Calculated properties

We ran r²SCAN shifted to the HSE06 gap on RbKZnSn in P2_1/m and found that its calculated energy difference ΔE (absorption onset minus band gap) is 0.26 eV, its threshold energy for direct absorption of 10 per micrometer is 1.82 eV, its direct absorption coefficient at 589 nm is 32 per μm and its photovoltaic efficiency limit of a 0.5 μm film from direct optical transitions is 18.1 %.
We ran r2SCAN meta-GGA on Y2SiO4S in Pbcm and found that its electron effective mass along b is 0.43 m0, its electron m* (∥ a) is 0.99 m0 and its electron effective mass along c is 2.0 m0.